Within MACE-MPA-0 (machine-learned potential), tetragonal MnCo4Fe4 (I4/mmm) is found to have a C44 of 107.2 GPa, a Poisson's ratio (Voigt–Reuss–Hill average) of 0.319, a polycrystalline P-wave velocity of 4.844 km/s, a S-wave velocity of the polycrystalline material of 2.496 km/s and a Θ_D (elastic) of 369.1 K.
Within SevenNet-l3i5 (machine-learned potential), rhombohedral Co4Ag3 (R-3m) is found to have a C44 of 43.86 GPa, a Poisson's ratio (Voigt–Reuss–Hill average) of 0.354, a polycrystalline P-wave velocity of 4.825 km/s, a S-wave velocity of the polycrystalline material of 2.296 km/s and a Θ_D (elastic) of 318.9 K.